Relaxed structures from a DFT study of SiH3CH3 adsorbed on Si-terminated Mo3Si(110) precovered with 3.7 PF3 per nm²

They can include metastable forms and reference structures, such as a clean host or a free molecule. Learned potentials proposed many of the starting structures, and made any amorphous part.

A slab (CF15H6Mo48P5Si25), relaxed in rev-vdW-DF2 with the first 32 atoms held:
100
Lattice="11.9807 0 0 -3.9936 11.2955 0 0 0 27.5" pbc="T T F"
Si 5.99 0 6
Si 9.984 1.412 6
Si 1.997 2.824 6
Si 5.99 4.236 6
Si -1.997 5.648 6
Si 1.997 7.06 6
Si 5.99 8.472 6
Si -1.997 9.884 6
Mo 0.499 0.706 6.865
Mo 3.494 0.706 6.865
Mo -0.499 3.53 6.865
Mo 8.486 3.53 6.865
Mo 4.493 6.354 6.865
Mo 7.488 6.354 6.865
Mo 0.499 9.178 6.865
Mo 3.494 9.178 6.865
Mo 7.987 0.706 7.729
Mo 5.99 2.118 7.729
Mo 3.994 3.53 7.729
Mo 1.997 4.942 7.729
Mo 0 6.354 7.729
Mo -1.997 7.766 7.729
Mo 7.987 9.178 7.729
Mo 5.99 10.589 7.729
Mo 1.498 2.118 8.594
Mo 10.483 2.118 8.594
Mo 6.489 4.942 8.594
Mo 9.485 4.942 8.594
Mo 2.496 7.766 8.594
Mo 5.491 7.766 8.594
Mo -1.498 10.589 8.594
Mo 1.498 10.589 8.594
Si 0.004 0.004 9.42
Si 3.992 1.413 9.444
Si 7.983 2.833 9.425
Si 3.999 5.654 9.447
Si 7.987 7.056 9.444
Si 0.012 8.466 9.437
Si 3.992 9.888 9.422
Si 0.001 4.24 9.451
Mo 9.386 0.647 10.302
Mo 6.532 0.803 10.322
Mo 5.437 3.457 10.325
Mo 2.555 3.611 10.309
Mo 1.453 6.283 10.321
Mo -1.439 6.42 10.31
Mo -2.509 9.067 10.301
Mo 6.552 9.258 10.305
Mo 1.995 0.692 11.141
Mo 0.004 2.115 11.122
Mo 5.994 6.357 11.147
Mo 4.009 7.79 11.143
Mo 2.021 9.192 11.145
Mo -0.008 10.577 11.134
Mo 9.965 3.519 11.158
Mo 7.978 4.93 11.161
Mo 7.572 10.707 12.022
Mo -0.379 7.919 12.242
Mo 4.397 10.492 12.249
Mo 4.4 1.989 12.277
Mo 7.593 2.196 12.266
Mo 0.351 4.734 12.252
Mo 3.619 5.115 12.258
Mo 8.384 7.662 12.265
Si 5.984 0.044 12.633
Si 9.995 1.321 12.622
Si 2.074 2.912 12.617
Si -1.952 5.763 12.634
Si 1.935 6.972 12.639
Si 5.956 4.131 12.671
Si 6.024 8.561 12.654
Si -2.083 9.806 12.655
H 4.546 10.334 14.043
H 7.476 2.185 14.087
Si 8.013 0.615 14.453
P -0.153 3.998 14.508
P 4.147 1.868 14.645
P 3.902 5.687 14.571
P 8.156 7.445 14.622
P -0.035 8.337 14.581
F 0.061 2.459 14.862
F 4.521 7.119 14.867
F 10.326 4.062 15.043
F 1.241 9.197 14.968
F 7.169 6.311 15.113
H 6.766 0.233 15.189
F 3.675 0.472 15.214
F 3.072 2.738 15.435
H 10.32 0.815 15.504
F 4.866 4.877 15.534
F 7.626 8.62 15.54
F -1.063 9.169 15.457
F 2.709 5.811 15.591
F 9.358 7.01 15.56
F 0.186 7.175 15.621
F 5.327 2.132 15.66
C 9.274 0.885 15.826
F 0.517 4.552 15.817
H 9.111 1.87 16.288
H 9.088 0.111 16.588

A slab (CF15H6Mo48P5Si25), relaxed in rev-vdW-DF2 with the first 32 atoms held:
100
Lattice="11.9807 0 0 -3.9936 11.2955 0 0 0 27.5" pbc="T T F"
Si 5.99 0 6
Si 9.984 1.412 6
Si 1.997 2.824 6
Si 5.99 4.236 6
Si -1.997 5.648 6
Si 1.997 7.06 6
Si 5.99 8.472 6
Si -1.997 9.884 6
Mo 0.499 0.706 6.865
Mo 3.494 0.706 6.865
Mo -0.499 3.53 6.865
Mo 8.486 3.53 6.865
Mo 4.493 6.354 6.865
Mo 7.488 6.354 6.865
Mo 0.499 9.178 6.865
Mo 3.494 9.178 6.865
Mo 7.987 0.706 7.729
Mo 5.99 2.118 7.729
Mo 3.994 3.53 7.729
Mo 1.997 4.942 7.729
Mo 0 6.354 7.729
Mo -1.997 7.766 7.729
Mo 7.987 9.178 7.729
Mo 5.99 10.589 7.729
Mo 1.498 2.118 8.594
Mo 10.483 2.118 8.594
Mo 6.489 4.942 8.594
Mo 9.485 4.942 8.594
Mo 2.496 7.766 8.594
Mo 5.491 7.766 8.594
Mo -1.498 10.589 8.594
Mo 1.498 10.589 8.594
Si 0.006 0.004 9.45
Si 3.989 1.405 9.425
Si 7.985 2.813 9.44
Si -0.005 4.24 9.421
Si 3.989 5.647 9.43
Si 7.987 7.064 9.438
Si 0.002 8.477 9.435
Si 3.993 9.877 9.444
Mo 9.441 0.63 10.307
Mo 6.577 0.752 10.309
Mo 5.431 3.445 10.309
Mo 2.518 3.646 10.307
Mo 1.434 6.283 10.326
Mo -1.446 6.444 10.315
Mo -2.551 9.11 10.33
Mo 6.546 9.257 10.306
Mo 2.007 0.717 11.139
Mo 9.992 3.533 11.142
Mo 7.974 4.929 11.116
Mo 5.977 6.343 11.139
Mo 3.994 7.747 11.134
Mo 0.007 2.138 11.155
Mo 1.986 9.163 11.167
Mo 0.005 10.581 11.164
Mo 4.4 1.997 12.018
Mo 0.388 4.85 12.24
Mo 4.381 10.41 12.235
Mo 7.572 2.25 12.273
Mo 3.584 5.015 12.31
Mo 8.375 7.614 12.26
Mo -0.406 7.845 12.262
Mo 7.627 10.769 12.254
Si 9.907 1.323 12.623
Si 2.043 2.906 12.644
Si 5.967 4.187 12.643
Si 9.964 5.681 12.614
Si 6.059 8.557 12.615
Si 6.035 0.114 12.663
Si 2.012 6.985 12.662
Si -2.033 9.772 12.672
H -0.673 7.906 14.034
H 0.486 4.802 14.067
Si -0.087 6.344 14.443
P 0.021 0.061 14.558
P 7.881 2.561 14.627
P 3.713 4.519 14.626
P 8.076 7.342 14.618
P 4.091 9.843 14.555
F 1.327 0.903 14.88
F 3.93 8.303 14.914
F 9.127 3.447 15.038
F 4.24 3.112 15.138
H -1.343 5.879 15.121
F 7.824 5.865 15.121
F 11.013 1.008 15.364
F 6.848 7.968 15.401
F 2.819 10.306 15.389
F 4.615 5.438 15.549
F 8.165 1.358 15.61
F 6.828 3.277 15.56
F 2.437 4.517 15.569
F 5.179 10.172 15.648
H 2.014 7.156 15.658
F 9.179 7.751 15.675
F 8.201 10.289 15.705
C 0.971 6.918 15.891
H 0.483 7.838 16.255
H 0.941 6.169 16.694

A slab (CF15H6Mo48P5Si25), relaxed in rev-vdW-DF2 with the first 32 atoms held:
100
Lattice="11.9807 0 0 -3.9936 11.2955 0 0 0 27.5" pbc="T T F"
Si 5.99 0 6
Si 9.984 1.412 6
Si 1.997 2.824 6
Si 5.99 4.236 6
Si -1.997 5.648 6
Si 1.997 7.06 6
Si 5.99 8.472 6
Si -1.997 9.884 6
Mo 0.499 0.706 6.865
Mo 3.494 0.706 6.865
Mo -0.499 3.53 6.865
Mo 8.486 3.53 6.865
Mo 4.493 6.354 6.865
Mo 7.488 6.354 6.865
Mo 0.499 9.178 6.865
Mo 3.494 9.178 6.865
Mo 7.987 0.706 7.729
Mo 5.99 2.118 7.729
Mo 3.994 3.53 7.729
Mo 1.997 4.942 7.729
Mo 0 6.354 7.729
Mo -1.997 7.766 7.729
Mo 7.987 9.178 7.729
Mo 5.99 10.589 7.729
Mo 1.498 2.118 8.594
Mo 10.483 2.118 8.594
Mo 6.489 4.942 8.594
Mo 9.485 4.942 8.594
Mo 2.496 7.766 8.594
Mo 5.491 7.766 8.594
Mo -1.498 10.589 8.594
Mo 1.498 10.589 8.594
Si 0.006 0.003 9.448
Si 3.987 1.405 9.423
Si 7.99 2.816 9.438
Si -0.008 4.241 9.421
Si 3.989 5.649 9.431
Si 7.986 7.06 9.438
Si -0.001 8.471 9.431
Si 3.997 9.879 9.446
Mo 9.448 0.628 10.315
Mo 6.585 0.759 10.304
Mo 5.431 3.446 10.308
Mo 2.522 3.643 10.307
Mo 1.435 6.279 10.324
Mo -1.451 6.438 10.32
Mo -2.552 9.103 10.318
Mo 6.549 9.256 10.311
Mo 1.997 0.718 11.147
Mo 0.003 2.145 11.143
Mo 7.972 4.929 11.126
Mo 5.981 6.346 11.135
Mo 3.998 7.747 11.145
Mo 9.986 3.531 11.162
Mo 1.984 9.157 11.154
Mo 0 10.576 11.151
Mo 4.392 1.994 12.009
Mo 0.383 4.844 12.235
Mo 4.357 10.385 12.235
Mo 7.556 2.238 12.289
Mo 3.59 5.011 12.31
Mo 8.395 7.651 12.285
Mo -0.399 7.841 12.257
Mo 7.62 10.782 12.251
Si 6.016 0.108 12.63
Si 9.9 1.328 12.643
Si 2.043 2.906 12.648
Si 5.971 4.191 12.64
Si 9.952 5.69 12.632
Si 6.064 8.553 12.625
Si -2.026 9.777 12.648
Si 2.011 6.975 12.659
H -0.617 7.89 14.04
H 0.494 4.771 14.055
Si -0.073 6.318 14.438
P 3.85 9.754 14.509
P 0 0.082 14.558
P 3.747 4.533 14.625
P 7.557 2.346 14.686
P 8.189 7.609 14.654
F 0.427 1.58 14.862
F 4.235 8.304 15.032
F 2.337 9.677 15.003
H -1.338 5.86 15.113
F 4.408 3.188 15.16
F 7.717 6.247 15.291
F 7.215 3.701 15.424
F 7.157 8.531 15.436
F -2.824 10.712 15.409
F 6.613 1.417 15.547
F 8.899 2.075 15.484
F 4.557 5.532 15.55
F 2.468 4.411 15.558
F -2.584 7.901 15.635
H 2.049 7.056 15.668
F 6.88 11.275 15.67
F 4.396 10.553 15.75
C 1 6.836 15.896
H 0.535 7.755 16.29
H 0.956 6.062 16.674

A slab (CF15H6Mo48P5Si25), relaxed in rev-vdW-DF2 with the first 32 atoms held:
100
Lattice="11.9807 0 0 -3.9936 11.2955 0 0 0 27.5" pbc="T T F"
Si 5.99 0 6
Si 9.984 1.412 6
Si 1.997 2.824 6
Si 5.99 4.236 6
Si -1.997 5.648 6
Si 1.997 7.06 6
Si 5.99 8.472 6
Si -1.997 9.884 6
Mo 0.499 0.706 6.865
Mo 3.494 0.706 6.865
Mo -0.499 3.53 6.865
Mo 8.486 3.53 6.865
Mo 4.493 6.354 6.865
Mo 7.488 6.354 6.865
Mo 0.499 9.178 6.865
Mo 3.494 9.178 6.865
Mo 7.987 0.706 7.729
Mo 5.99 2.118 7.729
Mo 3.994 3.53 7.729
Mo 1.997 4.942 7.729
Mo 0 6.354 7.729
Mo -1.997 7.766 7.729
Mo 7.987 9.178 7.729
Mo 5.99 10.589 7.729
Mo 1.498 2.118 8.594
Mo 10.483 2.118 8.594
Mo 6.489 4.942 8.594
Mo 9.485 4.942 8.594
Mo 2.496 7.766 8.594
Mo 5.491 7.766 8.594
Mo -1.498 10.589 8.594
Mo 1.498 10.589 8.594
Si 3.995 1.402 9.421
Si 7.986 2.826 9.444
Si -0.01 4.234 9.422
Si 3.991 5.644 9.43
Si 7.973 7.061 9.441
Si 0.003 8.472 9.444
Si 3.999 9.871 9.441
Si 7.983 11.292 9.439
Mo 9.427 0.635 10.31
Mo 6.584 0.754 10.308
Mo 5.442 3.445 10.318
Mo 2.555 3.616 10.305
Mo 1.434 6.281 10.319
Mo -1.482 6.46 10.308
Mo -2.545 9.1 10.305
Mo 6.546 9.258 10.337
Mo 1.996 0.7 11.132
Mo -0.006 2.113 11.139
Mo 9.978 3.542 11.148
Mo 7.981 4.946 11.145
Mo 5.97 6.336 11.145
Mo 3.984 7.742 11.147
Mo 0.014 10.587 11.15
Mo 2.004 9.174 11.151
Mo 4.408 1.991 12.019
Mo 0.41 4.821 12.019
Mo 7.605 10.753 12.184
Mo 7.556 2.256 12.26
Mo 3.548 5.019 12.31
Mo 8.375 7.628 12.252
Mo -0.394 7.879 12.263
Mo 4.403 10.439 12.259
Si 9.902 1.333 12.635
Si 2.038 2.877 12.64
Si 6.035 8.532 12.647
Si -2.045 9.784 12.629
Si 6.042 0.1 12.664
Si 5.925 4.188 12.67
Si -1.918 5.727 12.66
Si 1.971 6.985 12.675
H 7.664 10.989 14.143
P 7.686 2.583 14.61
P 8.036 7.281 14.588
P -0.172 8.113 14.625
P 4.251 10.045 14.611
P 3.367 4.783 14.663
H 1.952 0.427 14.844
H -0.22 2.732 14.782
F 6.837 6.332 14.994
F 8.332 3.946 15.091
F 3.92 8.568 15.073
F 1.009 9.035 15.135
Si 0.526 0.389 15.266
F 3.827 3.455 15.393
F 1.961 4.893 15.387
F 8.59 1.665 15.544
F 9.121 6.593 15.52
F -1.296 8.814 15.507
F 3.156 10.745 15.521
F 6.424 2.586 15.556
F 4.142 5.798 15.591
F 0.075 6.889 15.586
F 7.688 8.464 15.577
F 5.477 10.29 15.582
C -0.148 2.081 15.665
H 10.846 2.011 16.141
H 0.546 2.556 16.378
H -3.645 10.739 16.398

A slab (CF15H6Mo48P5Si25), relaxed in rev-vdW-DF2 with the first 32 atoms held:
100
Lattice="11.9807 0 0 -3.9936 11.2955 0 0 0 27.5" pbc="T T F"
Si 5.99 0 6
Si 9.984 1.412 6
Si 1.997 2.824 6
Si 5.99 4.236 6
Si -1.997 5.648 6
Si 1.997 7.06 6
Si 5.99 8.472 6
Si -1.997 9.884 6
Mo 0.499 0.706 6.865
Mo 3.494 0.706 6.865
Mo -0.499 3.53 6.865
Mo 8.486 3.53 6.865
Mo 4.493 6.354 6.865
Mo 7.488 6.354 6.865
Mo 0.499 9.178 6.865
Mo 3.494 9.178 6.865
Mo 7.987 0.706 7.729
Mo 5.99 2.118 7.729
Mo 3.994 3.53 7.729
Mo 1.997 4.942 7.729
Mo 0 6.354 7.729
Mo -1.997 7.766 7.729
Mo 7.987 9.178 7.729
Mo 5.99 10.589 7.729
Mo 1.498 2.118 8.594
Mo 10.483 2.118 8.594
Mo 6.489 4.942 8.594
Mo 9.485 4.942 8.594
Mo 2.496 7.766 8.594
Mo 5.491 7.766 8.594
Mo -1.498 10.589 8.594
Mo 1.498 10.589 8.594
Si 3.997 1.416 9.433
Si 7.997 2.828 9.428
Si 0.001 4.229 9.445
Si 3.994 5.659 9.428
Si 7.984 7.055 9.43
Si -0.004 8.476 9.437
Si 3.986 9.883 9.445
Si -3.988 11.293 9.437
Mo 9.46 0.605 10.31
Mo 6.551 0.781 10.322
Mo 5.431 3.445 10.31
Mo 2.546 3.613 10.322
Mo 1.41 6.297 10.31
Mo -1.412 6.408 10.31
Mo -2.553 9.097 10.315
Mo 6.511 9.276 10.31
Mo 2.009 0.718 11.142
Mo 7.995 4.943 11.14
Mo 5.989 6.361 11.14
Mo 0.007 10.605 11.143
Mo 0 2.104 11.151
Mo 9.992 3.516 11.159
Mo 3.978 7.768 11.159
Mo 1.984 9.173 11.151
Mo 7.576 2.235 12.029
Mo 3.575 5.063 12.03
Mo 8.4 7.644 12.026
Mo 4.438 2.039 12.307
Mo 0.413 4.79 12.255
Mo -0.422 7.899 12.262
Mo 4.378 10.459 12.255
Mo 7.588 10.706 12.259
Si -2.031 9.834 12.639
Si 6.01 0.073 12.67
Si 9.903 1.316 12.67
Si 2.06 2.867 12.671
Si 5.951 4.181 12.653
Si -1.948 5.749 12.658
Si 1.934 6.952 12.671
Si 6.068 8.551 12.658
P 0.234 4.412 14.613
P -0.368 8.219 14.635
P 4.086 10.172 14.616
P 7.882 10.869 14.626
P 4.587 2.229 14.667
F 1.147 0.4 15.124
F -0.2 2.957 15.063
F 2.862 9.279 15.072
F -0.007 9.667 15.151
F 5.983 2.175 15.404
F 4.032 3.504 15.419
F 3.85 1.142 15.543
F -0.838 5.17 15.505
F -1.641 7.97 15.526
F 5.163 9.419 15.505
F 8.081 9.591 15.524
F 7.845 0.093 15.587
F 10.813 0.296 15.554
F 1.457 4.593 15.588
F 0.667 7.446 15.552
H 1.814 2.201 17.186
H -1.723 10.461 17.605
H 0.401 1.54 18.041
C 1.469 1.782 18.141
Si 2.466 0.259 18.604
H 3.923 0.58 18.666
H 1.571 2.561 18.91
H -1.95 11.04 19.941

A slab (CF15H6Mo48P5Si25), relaxed in rev-vdW-DF2 with the first 32 atoms held:
100
Lattice="11.9807 0 0 -3.9936 11.2955 0 0 0 27.5" pbc="T T F"
Si 5.99 0 6
Si 9.984 1.412 6
Si 1.997 2.824 6
Si 5.99 4.236 6
Si -1.997 5.648 6
Si 1.997 7.06 6
Si 5.99 8.472 6
Si -1.997 9.884 6
Mo 0.499 0.706 6.865
Mo 3.494 0.706 6.865
Mo -0.499 3.53 6.865
Mo 8.486 3.53 6.865
Mo 4.493 6.354 6.865
Mo 7.488 6.354 6.865
Mo 0.499 9.178 6.865
Mo 3.494 9.178 6.865
Mo 7.987 0.706 7.729
Mo 5.99 2.118 7.729
Mo 3.994 3.53 7.729
Mo 1.997 4.942 7.729
Mo 0 6.354 7.729
Mo -1.997 7.766 7.729
Mo 7.987 9.178 7.729
Mo 5.99 10.589 7.729
Mo 1.498 2.118 8.594
Mo 10.483 2.118 8.594
Mo 6.489 4.942 8.594
Mo 9.485 4.942 8.594
Mo 2.496 7.766 8.594
Mo 5.491 7.766 8.594
Mo -1.498 10.589 8.594
Mo 1.498 10.589 8.594
Si 11.979 0 9.442
Si 3.993 1.404 9.433
Si 7.99 2.824 9.431
Si -0.004 4.238 9.424
Si 3.999 5.649 9.442
Si 7.974 7.056 9.444
Si -0.004 8.463 9.435
Si 3.998 9.887 9.431
Mo 9.432 0.625 10.329
Mo 6.54 0.789 10.313
Mo 5.443 3.446 10.315
Mo 2.597 3.584 10.299
Mo 1.446 6.276 10.308
Mo -1.488 6.456 10.309
Mo -2.561 9.103 10.307
Mo 6.544 9.248 10.327
Mo 0.02 2.136 11.124
Mo 9.97 3.538 11.145
Mo 2.009 9.181 11.138
Mo -0.02 10.565 11.128
Mo 1.999 0.704 11.154
Mo 7.969 4.929 11.158
Mo 5.98 6.346 11.157
Mo 4.009 7.782 11.152
Mo 0.411 4.818 12.014
Mo 4.376 1.95 12.246
Mo 7.608 10.757 12.245
Mo 7.56 2.199 12.257
Mo 3.589 5.075 12.268
Mo 8.36 7.607 12.251
Mo -0.4 7.872 12.267
Mo 4.402 10.512 12.273
Si 5.975 0.018 12.612
Si 9.98 1.391 12.629
Si 2.038 2.946 12.643
Si 1.965 7.004 12.632
Si -2.049 9.767 12.64
Si 5.928 4.123 12.663
Si -1.913 5.715 12.652
Si 6.034 8.587 12.68
H 7.247 2.277 14.017
H 4.55 10.516 14.104
Si 7.855 0.722 14.453
P 4.086 1.638 14.604
P 3.628 5.427 14.628
P 8.07 7.073 14.567
P -0.09 7.938 14.635
P 7.854 11.117 14.592
F 6.962 5.989 14.898
F 3.808 0.159 15.094
H 6.62 0.173 15.104
F 0.043 1.321 15.084
F 4.039 6.87 15.14
F 1.16 8.748 15.183
F 2.883 2.3 15.405
F -2.908 10.554 15.426
F 2.349 5.226 15.523
F 9.203 6.401 15.458
F 0.109 6.622 15.478
F 4.622 4.629 15.57
F -1.153 8.606 15.595
F 6.732 10.677 15.612
H 9.732 1.943 15.678
F 5.197 2.01 15.667
F 7.618 8.132 15.651
C 8.797 1.426 15.924
H 8.096 2.169 16.34
H 8.984 0.665 16.691

A slab (CF15H6Mo48P5Si25), relaxed in rev-vdW-DF2 with the first 32 atoms held:
100
Lattice="11.9807 0 0 -3.9936 11.2955 0 0 0 27.5" pbc="T T F"
Si 5.99 0 6
Si 9.984 1.412 6
Si 1.997 2.824 6
Si 5.99 4.236 6
Si -1.997 5.648 6
Si 1.997 7.06 6
Si 5.99 8.472 6
Si -1.997 9.884 6
Mo 0.499 0.706 6.865
Mo 3.494 0.706 6.865
Mo -0.499 3.53 6.865
Mo 8.486 3.53 6.865
Mo 4.493 6.354 6.865
Mo 7.488 6.354 6.865
Mo 0.499 9.178 6.865
Mo 3.494 9.178 6.865
Mo 7.987 0.706 7.729
Mo 5.99 2.118 7.729
Mo 3.994 3.53 7.729
Mo 1.997 4.942 7.729
Mo 0 6.354 7.729
Mo -1.997 7.766 7.729
Mo 7.987 9.178 7.729
Mo 5.99 10.589 7.729
Mo 1.498 2.118 8.594
Mo 10.483 2.118 8.594
Mo 6.489 4.942 8.594
Mo 9.485 4.942 8.594
Mo 2.496 7.766 8.594
Mo 5.491 7.766 8.594
Mo -1.498 10.589 8.594
Mo 1.498 10.589 8.594
Si 0 0.011 9.429
Si 3.991 1.408 9.431
Si 7.984 2.829 9.438
Si -0.008 4.234 9.447
Si 3.999 5.646 9.438
Si 7.99 7.064 9.435
Si 0.01 8.476 9.429
Si 3.995 9.876 9.447
Mo 9.397 0.65 10.31
Mo 6.575 0.758 10.311
Mo 5.435 3.45 10.315
Mo 2.517 3.628 10.31
Mo 1.474 6.252 10.31
Mo -1.437 6.427 10.322
Mo -2.555 9.094 10.31
Mo 6.539 9.259 10.322
Mo 1.996 0.713 11.141
Mo 7.994 4.957 11.143
Mo 6.003 6.365 11.143
Mo 0.007 10.591 11.142
Mo -0.015 2.12 11.161
Mo 9.97 3.524 11.153
Mo 3.993 7.751 11.153
Mo 2.004 9.164 11.161
Mo 4.408 1.996 12.028
Mo -0.411 7.88 12.031
Mo 7.567 10.711 12.031
Mo 7.564 2.252 12.261
Mo 0.384 4.811 12.256
Mo 3.596 5.057 12.262
Mo 8.432 7.687 12.308
Mo 4.409 10.437 12.256
Si 5.956 4.186 12.642
Si 6.04 0.1 12.661
Si 9.919 1.304 12.674
Si 2.076 2.903 12.66
Si -1.977 5.723 12.672
Si 1.917 6.963 12.675
Si 6.054 8.514 12.672
Si -2.037 9.827 12.653
P 7.616 2.569 14.632
P 0.085 4.514 14.614
P 3.874 5.211 14.633
P 4.227 10.061 14.615
P 8.568 7.887 14.671
F -1.143 3.622 15.063
F 3.793 8.605 15.063
F 7.969 4.018 15.157
F 5.121 6.029 15.159
F -2.02 7.818 15.415
F 8.029 9.177 15.407
F 6.341 2.316 15.522
F 1.155 3.753 15.506
F 4.061 3.925 15.523
F 3.153 10.816 15.507
F 8.65 1.799 15.554
F -0.153 5.727 15.591
F 2.802 5.929 15.554
F 7.813 6.818 15.553
F 5.449 10.242 15.591
H -1.531 10.714 16.932
H -3.544 10.701 18.274
Si -2.064 10.9 18.318
H 2.204 1.012 18.734
H -1.463 8.647 19.196
C -1.262 9.684 19.501
H -0.172 9.825 19.53
H -1.649 9.819 20.521

A slab (CF15H6Mo48P5Si25), relaxed in rev-vdW-DF2 with the first 32 atoms held:
100
Lattice="11.9807 0 0 -3.9936 11.2955 0 0 0 27.5" pbc="T T F"
Si 5.99 0 6
Si 9.984 1.412 6
Si 1.997 2.824 6
Si 5.99 4.236 6
Si -1.997 5.648 6
Si 1.997 7.06 6
Si 5.99 8.472 6
Si -1.997 9.884 6
Mo 0.499 0.706 6.865
Mo 3.494 0.706 6.865
Mo -0.499 3.53 6.865
Mo 8.486 3.53 6.865
Mo 4.493 6.354 6.865
Mo 7.488 6.354 6.865
Mo 0.499 9.178 6.865
Mo 3.494 9.178 6.865
Mo 7.987 0.706 7.729
Mo 5.99 2.118 7.729
Mo 3.994 3.53 7.729
Mo 1.997 4.942 7.729
Mo 0 6.354 7.729
Mo -1.997 7.766 7.729
Mo 7.987 9.178 7.729
Mo 5.99 10.589 7.729
Mo 1.498 2.118 8.594
Mo 10.483 2.118 8.594
Mo 6.489 4.942 8.594
Mo 9.485 4.942 8.594
Mo 2.496 7.766 8.594
Mo 5.491 7.766 8.594
Mo -1.498 10.589 8.594
Mo 1.498 10.589 8.594
Si 3.996 1.416 9.432
Si 7.997 2.828 9.427
Si 0.001 4.228 9.445
Si 3.994 5.659 9.427
Si 7.984 7.057 9.43
Si -0.004 8.477 9.437
Si 3.987 9.882 9.445
Si -3.988 11.292 9.438
Mo 9.46 0.605 10.31
Mo 6.551 0.781 10.321
Mo 5.43 3.445 10.309
Mo 2.545 3.613 10.32
Mo 1.409 6.297 10.309
Mo -1.413 6.408 10.309
Mo -2.553 9.096 10.317
Mo 6.511 9.275 10.313
Mo 2.01 0.718 11.142
Mo 7.994 4.944 11.136
Mo 5.989 6.362 11.137
Mo 0.008 10.606 11.143
Mo 0 2.105 11.152
Mo 9.991 3.516 11.16
Mo 3.978 7.767 11.159
Mo 1.985 9.172 11.151
Mo 7.575 2.236 12.026
Mo 3.574 5.062 12.03
Mo 8.399 7.645 12.029
Mo 4.437 2.038 12.305
Mo 0.417 4.793 12.253
Mo -0.421 7.898 12.259
Mo 4.382 10.463 12.256
Mo 7.592 10.71 12.261
Si 5.95 4.185 12.648
Si -2.028 9.834 12.638
Si 6.01 0.071 12.669
Si 9.904 1.319 12.671
Si 2.059 2.867 12.668
Si -1.948 5.748 12.656
Si 1.938 6.955 12.67
Si 6.065 8.549 12.665
P 0.245 4.445 14.616
P -0.323 8.235 14.623
P 4.097 10.214 14.617
P 7.901 10.896 14.628
P 4.579 2.231 14.666
F 1.188 0.393 15.131
F -0.165 2.992 15.091
F 2.918 9.271 15.092
F 0.064 9.685 15.116
H 7.711 5.042 15.161
H 8.056 6.788 15.245
H 5.014 6.498 15.299
F 5.977 2.27 15.404
F 3.944 3.472 15.407
F -0.843 5.2 15.494
F 0.713 7.46 15.541
F -1.583 8.022 15.546
F 5.209 9.543 15.525
F 8.069 9.617 15.535
F 7.792 0.143 15.564
F 10.855 0.359 15.553
F 3.914 1.107 15.55
F 1.461 4.666 15.589
C 7.685 5.925 15.819
Si 5.944 6.258 16.45
H 8.383 5.753 16.651
H 5.434 5.089 17.224
H 5.923 7.462 17.33

A slab (F15Mo48P5Si24), relaxed in rev-vdW-DF2 with the first 32 atoms held:
92
Lattice="11.9807 0 0 -3.9936 11.2955 0 0 0 27.5" pbc="T T F"
Si 5.99 0 6
Si 9.984 1.412 6
Si 1.997 2.824 6
Si 5.99 4.236 6
Si -1.997 5.648 6
Si 1.997 7.06 6
Si 5.99 8.472 6
Si -1.997 9.884 6
Mo 0.499 0.706 6.865
Mo 3.494 0.706 6.865
Mo -0.499 3.53 6.865
Mo 8.486 3.53 6.865
Mo 4.493 6.354 6.865
Mo 7.488 6.354 6.865
Mo 0.499 9.178 6.865
Mo 3.494 9.178 6.865
Mo 7.987 0.706 7.729
Mo 5.99 2.118 7.729
Mo 3.994 3.53 7.729
Mo 1.997 4.942 7.729
Mo 0 6.354 7.729
Mo -1.997 7.766 7.729
Mo 7.987 9.178 7.729
Mo 5.99 10.589 7.729
Mo 1.498 2.118 8.594
Mo 10.483 2.118 8.594
Mo 6.489 4.942 8.594
Mo 9.485 4.942 8.594
Mo 2.496 7.766 8.594
Mo 5.491 7.766 8.594
Mo -1.498 10.589 8.594
Mo 1.498 10.589 8.594
Si 3.986 1.405 9.435
Si 7.991 2.828 9.434
Si -0.009 4.232 9.434
Si 3.99 5.654 9.44
Si 7.981 7.051 9.445
Si -0.003 8.467 9.447
Si 3.994 9.879 9.43
Si -3.984 11.291 9.445
Mo 9.459 0.598 10.308
Mo 6.517 0.813 10.31
Mo 5.399 3.47 10.301
Mo 2.579 3.584 10.309
Mo 1.439 6.274 10.31
Mo -1.488 6.454 10.319
Mo -2.547 9.101 10.318
Mo 6.585 9.229 10.312
Mo 0.009 2.117 11.14
Mo 9.977 3.524 11.15
Mo 4.008 7.78 11.143
Mo 2.001 9.193 11.14
Mo -0.005 10.584 11.149
Mo 1.999 0.704 11.164
Mo 7.968 4.921 11.152
Mo 5.979 6.343 11.155
Mo 0.416 4.821 12.032
Mo 7.55 2.198 12.071
Mo 4.429 10.513 12.076
Mo 4.391 1.97 12.242
Mo 8.368 7.599 12.239
Mo 3.581 5.082 12.252
Mo -0.396 7.889 12.272
Mo 7.586 10.73 12.257
Si 1.962 7.005 12.629
Si 6.058 0.051 12.665
Si 9.916 1.359 12.66
Si 2.04 2.933 12.667
Si 5.924 4.109 12.654
Si -1.912 5.715 12.668
Si 6.031 8.589 12.66
Si -2.058 9.78 12.662
P 4.257 1.575 14.601
P 3.695 5.431 14.619
P 7.992 7.095 14.561
P -0.056 8.018 14.644
P 7.645 11.116 14.62
F 7.188 5.762 14.852
F 3.783 0.132 15.05
F 0.149 1.253 15.087
F 4.145 6.871 15.099
F 1.257 8.753 15.143
F 5.517 1.7 15.542
F 3.238 2.361 15.527
F 4.703 4.627 15.538
F 2.429 5.269 15.542
F 0.072 6.716 15.52
F 7.134 8.021 15.52
F 6.346 11.021 15.511
F 9.163 6.814 15.587
F -1.048 8.802 15.586
F -3.381 10.298 15.579
